## N2H4 adsorbed on Si(111), with one Cl on each top Si atom, coverage 0.87 per nm², intact
r2SCAN+rVV10 results
d$_{min}$(H_ads···Cl_surf), nonbonded: 2.81 angstrom
largest change in N-H bond length on adsorption: 0.002 angstrom
largest N-N bond length change, adsorbed minus free molecule: -0.001 angstrom

## SiMe3Cl adsorbed on Ge(111), with one Cl on each top Ge atom, molecular adsorbate, areal density 0.80 nm⁻²
r2SCAN+rVV10 results
d$_{min}$(H_ads···Cl_surf), nonbonded: 2.91 angstrom